{"formula": "Cs2NaYH6", "sg": "Fm-3m", "xc": "hybrid DFT (HSE06)", "calculated lowest direct bandgap [eV]": 4.00, "calculated band gap including spin-orbit coupling [eV]": 3.92}